- (0001)-oriented wurtzite-phase ZnO, surface-hydroxylated to 5.6 bridging OH groups/nm², surface Zn atom (bonded to 5 O; 1.1 Å below the adsorbate-free surface's top heavy atom; one of 2 alike) beside intact adsorbed MeOH, adsorbate coverage of 0.92 per nm²: PBEsol ΔSCF on r2SCAN+rVV10 geometries (remark: the slab has an unscreened polarization field; the slab's own field lowers the top's lines by roughly 0.2 eV against the substrate's; a bond of the surface opens) core-level Zn 2p3/2 binding-energy shift (relative to the substrate's own line) 0.15 eV
- low-cristobalite SiO2 (101) facet terminated by single silanols at 4.9/nm², Zn atom (in Cl3HfOZn; bonded to O, and to O of the surface) of the adsorbed product of the step Zn-O-H* + HfCl4 → Zn-O-HfCl3* + HCl (earlier: ZnMe2 binds at O-H and loses Me as CH4, then H2O replaces the grafted group's Me with OH, releasing CH4), adsorbate coverage of 0.61 per nm²: PBEsol ΔSCF on r2SCAN+rVV10 geometries (remark: not checked against measurements; the product may have lower forms) core-level Zn 2p3/2 binding-energy shift (relative to Zn bonded to 2 C in gaseous ZnMe2) -0.54 eV
- amorphous InGaZnO4 with 6.9 OH per nm², surface Zn atom (bonded to 4 O; 2.5 Å below the adsorbate-free surface's top heavy atom) beside intact adsorbed InCl3, coverage 0.86 per nm²: HSE06 ΔSCF on r2SCAN+rVV10 geometries (remark: its lab check passed, but had no case like this; one small patch, and a learned potential made the glass; the surface is metastable, as it has a lower form; partly dissociated, with a bond stretched by over 18%; a bond of the surface opens) core-level Zn 2p3/2 binding-energy shift (relative to the substrate's own line) 0.17 eV
- hydroxylated monoclinic HfO2(-111), with 2.3 terminal OH and 2.3 bridging OH per nm², Zn atom (in C2H5Zn; bonded to C, and to 2 O of the surface) of the adsorbed product of the step O-H* + ZnEt2 → O-ZnEt* + C2H6, coverage 0.76 per nm²: PBEsol ΔSCF on r2SCAN+rVV10 geometries (remark: not checked against measurements; the product may have lower forms) core-level Zn 2p3/2 binding-energy shift (relative to Zn bonded to 2 C in gaseous ZnEt2) -1.61 eV
- bare NiSi(010), in the setting Pnma, whose b is the shortest axis, Zn atom (bonded to 2 C, and to 2 Si and Ni of the surface) of intact adsorbed ZnMe2, coverage 0.89 per nm²: PBEsol ΔSCF on r2SCAN+rVV10 geometries (remark: not checked against measurements; the thin slab distorts; the surface is metastable, as it has a lower form; at best metastable, as a reacted form is lower) core-level Zn 2p3/2 binding-energy shift (relative to Zn bonded to 2 C in gaseous ZnMe2, after adding the adsorbate-free surface's work function) -2.75 eV